Computed values

Within LDA, C₂H₇ClN₄O₄S in P-1, No. 2 is found to have a calculated Eg of 3.20 eV. Within HSE06, MoO₈Ti₂Zr in P422, No. 89 (under an applied pressure of 3 GPa) is found to have a calculated Eg of 1.78 eV.